{"formula": "underdense amorphous InGaZnO4 of density 4.75 g/cm³", "case": "In atom (with a share of the trapped electrons; neighbours O at 2.06, 2.08 and 2.15 Å; nearest metal In at 2.77 Å; 2.06 Å from the defect) at an O vacancy holding one H (charge -1; as H on metal; the missing O was bonded to 2 In and 1 Zn; nearest metals In at 2.1 Å, In at 2.1 Å, Zn at 2.2 Å, Zn at 2.7 Å and Zn at 3.6 Å)", "xc": "HSE06 on r²SCAN geometries", "remark": "such values missed their lab check, which had only other elements; a learned potential made the glass; metals trap two of the electrons, and in HSE06 such forms are almost never as stable as charge +1", "¹¹⁵In C_Q [MHz]": -257, "asymmetry parameter η of the electric field gradient tensor": 0.45}